First-principles data

When Na3InI2Cl4 (P-1) is calculated with DFT-PBEsol, the ⟨ε∞⟩ is 3.346 and the long-wavelength index of refraction (isotropic average) is 1.829. We ran DFT-PBEsol on IrAsTe (Pca2_1) (remark: doubtful) and found that its ⟨ε∞⟩ is 19.33, its mean phonon thermal conductivity κph at a temperature of 300 K is 21.48 W/m-K, its isotopically pure lattice thermal conductivity κ_pure at room temperature, averaged over x, y and z is 22.09 W/m-K and its long-wavelength index of refraction (isotropic average) is 4.397. We ran DFT-PBEsol on AgK2Rb3Sb2 (R-3m) (remark: doubtful) and found that its ⟨ε∞⟩ is 6.904 and its long-wavelength index of refraction (isotropic average) is 2.627. We ran LDA+U on VLu2AsO8 (I-4m2) and found that its ⟨ε∞⟩ is 4.141, its long-wavelength index of refraction (isotropic average) is 2.035 and its signed birefringence (nε − nω) is 0.172. We ran AM05 on double perovskite ScBa2SbO6 (+2.25% biaxial strain in (001), no Poisson relaxation) and found that its ⟨ε∞⟩ is 4.580, its long-wavelength index of refraction (isotropic average) is 2.140 and its signed birefringence (nε − nω) is 0.006. When unstrained AgNO3 (Pbca) is measured, the refractive index is 1.744 (293 K). We ran r2SCAN+D4 on AgNO3 (R-3c) (+1.5% shear deformation between [0001] and [11-20]) and found that its ⟨ε∞⟩ is 3.477 and its long-wavelength index of refraction (isotropic average) is 1.865. When Ga2BaB2O7 (R32) is calculated with DFT-PBEsol, the ⟨ε∞⟩ is 2.731, the long-wavelength index of refraction (isotropic average) is 1.653 and the signed birefringence (nε − nω) is -0.043. We ran DFT (r2SCAN) on NaPS2 (C2/c) (fixed NaAsS2 cell) (remark: doubtful) and found that its ⟨ε∞⟩ is 6.831 and its long-wavelength index of refraction (isotropic average) is 2.614. We ran DFT-PBEsol on Al3ScMg2O8 (R-3m) and found that its ⟨ε∞⟩ is 3.368, its mean phonon thermal conductivity κph at a temperature of 300 K is 24.66 W/m-K, its κL (⊥ c, 300 K) is 22.30 W/m-K, its phonon thermal conductivity along the c-axis at room temperature is 29.39 W/m-K, its isotopically pure lattice thermal conductivity κ_pure at room temperature, averaged over x, y and z is 24.87 W/m-K and its long-wavelength index of refraction (isotropic average) is 1.835. When AuCuCs2Cl6 (I4/mmm) is calculated with DFT-PBEsol (remark: doubtful), the ⟨ε∞⟩ is 13.19 and the long-wavelength index of refraction (isotropic average) is 3.632. When ordered ZnTe0.5Se0.5 (Cm) is calculated with DFT-PBEsol (remark: doubtful), the ⟨ε∞⟩ is 6.935 and the long-wavelength index of refraction (isotropic average) is 2.634. We ran DFT (r2SCAN) on Bi2O2S (Pnnm) (at 8 GPa) and found that its ⟨ε∞⟩ is 9.744 and its long-wavelength index of refraction (isotropic average) is 3.122.